Computed values

optB88-vdW//rev-vdW-DF2 run on surface reaction BH2OC(CH3)(CHC(CH3)(O))_ads → acac_ads + BH2_ads on Mo(110), acac: acetylacetonate (remark: the same calculation in rev-vdW-DF2 missed its lab check) finished: activation energy from the adsorbed reactant = 0.49 eV, transition-state energy referenced to the vapor-phase reactant = -2.72 eV
RPBE//rev-vdW-DF2 run on CHNH2* → NH2* + CH* on Ru(10-11) finished: activation energy from the adsorbed reactant = 0.96 eV
r²SCAN+rVV10//rev-vdW-DF2 run on *CHCHC → *CCHC + *H over Rh(111) (remark: the same calculation in rev-vdW-DF2 missed its lab check; the slab's lower magnetic state isn't used) finished: activation energy from the adsorbed reactant = 0.75 eV
r²SCAN+rVV10//rev-vdW-DF2 run on surface dissociation step B2(ad) → 2 B(ad) on iridium(211) (remark: the same calculation in rev-vdW-DF2 missed its lab check; the saddle has no imaginary mode on a rigid slab; the barrier may be too low, as DFT didn't follow the whole path) finished: activation energy from the adsorbed reactant = 0.26 eV